DFT results

## La4Sb2S3 in P-3m1, trigonal
rVV10 results
elastic constant C44: 0.99 GPa

## HgMoO4 in C2/c, monoclinic, biaxial ε_∥ = +2.4%, (100) plane
HSE06 results
calculated smallest direct gap: 3.931 eV

## CaCdAl4 in F-43m, cubic
PBEsol results
remark: without LO-TO splitting
highest zone-center phonon frequency: 374 cm-1

## Ti2Pt3 in C2/m
HSE06 results
remark: without LO-TO splitting
highest zone-center phonon frequency: 295 cm-1

## La2YF3Br6 in C2/m, monoclinic
PET-MAD-S 1.6+D3(BJ) (machine-learned potential) results
remark: doubtful: it relaxed to a cell whose proportions differ from the given one's by over 8%
bulk modulus: 21 GPa

## AlWN3 in Ama2, orthorhombic
LDA results
calculated smallest direct gap: 1.843 eV

## Hf2Mn3Ir in R-3m
SevenNet-0 (machine-learned potential) results
remark: not the ground state; doubtful: it relaxed to a cell whose proportions differ from the given one's by over 8%
volume: 14.7 Å³/atom

## KIrS2 in R3m, rhombohedral, -1.5% [0001] uniaxial strain
PBEsol results
volume: 19.5 Å³/atom

## SrCaPt3Zn in R3m, rhombohedral, -1.5% [1-100] uniaxial strain
BEEF-vdW results
volume: 19.9 Å³/atom

## ZnO2 in Pa-3, +3% biaxial strain in the (001) plane
AM05 results
volume: 10.0 Å³/atom

## Hf2Sn3S10 in P-3m1, trigonal
HSE06+D3(BJ) results
calculated band gap: 1.73 eV

## RbB2NbO6 in R-3, rhombohedral
GW (G0W0 from HSE06) results
calculated band gap: 4.74 eV

## LiSrTlCl6 in P312
PBEsol results
mean electron effective mass: 0.56 m_e

## RuIr2Si2 in P-3m1, trigonal
PET-MAD-S 1.6 (machine-learned potential) results
formation energy: -0.57 eV/atom

## NaBiSn2O6 in R3, rhombohedral
HSE03+SOC results
remark: without LO-TO splitting
highest zone-center phonon frequency: 749 cm-1

## ZrAgSi in P-6m2
PBEsol results
volume: 17.1 Å³/atom

## CdSnSSe in P-6m2, hexagonal
r²SCAN results
lowest optical phonon at the zone centre (negative if imaginary): 27.53 cm⁻¹

## KAuSe in Cmcm, orthorhombic
LDA results
mean electron effective mass: 0.33 m_e

## Bi2Ti4O11 in C2/m, +0.5% uniaxial strain along [010]
PBEsol results
remark: without LO-TO splitting
highest zone-center phonon frequency: 881 cm-1

## BeIn2SnAs2P2 in C2, monoclinic, at 1 gigapascals
r²SCAN results
lowest optical phonon at the zone centre (negative if imaginary): 73.47 cm⁻¹

## LuNbN2 in P6_3/mmc, hexagonal
HISS results
volume: 11.5 Å³/atom

## TaHf2Mo3Al2 in C2, monoclinic, cell parameters taken from TaNb2Mo3Al2
N12 results
density of states within about 0.2 eV of the Fermi level: 1.093 states/eV per atom

## KHBr2 in I4/mcm, tetragonal
HSE06 results
calculated smallest direct gap: 5.675 eV

## CoCuCrS4 in P222, orthorhombic
HSE06 results
remark: doubtful: it includes the strain energy of another functional's geometry
formation energy: -0.37 eV/atom

## Zr2CdC in P6_3/mmc, hexagonal
r²SCAN results
formation energy: -0.66 eV/atom

## Mg2GeSiSb4 in I-4, tetragonal
PET-OMat-S (machine-learned potential) results
shear modulus (Hill average): 18.83 GPa
Young's modulus (Hill average): 48.77 GPa
elastic constant C11: 58.85 GPa
elastic constant C12: 31.75 GPa
elastic constant C13: 31.23 GPa
elastic constant C33: 51.55 GPa

## ZrSnTe in P4/nmm, tetragonal
r²SCAN results
remark: doubtful
phonon-limited resistivity at 300 K: 32.6 μΩ cm

## ZnHgS2 in P3m1, trigonal
LDA results
elastic constant C33: 140.5 GPa
elastic constant C44: 19.95 GPa
Poisson's ratio (Hill average): 0.356
longitudinal speed of sound in a polycrystal: 4.025 km/s
transverse speed of sound in a polycrystal: 1.903 km/s
elastic Debye temperature: 229.1 K

## Si3H12GaN in R3m, rhombohedral
rVV10 results
remark: doubtful
hole mass (harmonic mean over directions): 2.262 m_e

## NbSiAs in P4/nmm, tetragonal
PET-MAD-S 1.6 (machine-learned potential) results
formation energy: -0.64 eV/atom

## NaBaTeF in P4/nmm, tetragonal
LDA results
remark: doubtful: it includes the strain energy of another functional's geometry
formation energy: -2.32 eV/atom

## TiVN in P3m1, trigonal
HSE06 results
remark: without LO-TO splitting
highest zone-center phonon frequency: 615 cm-1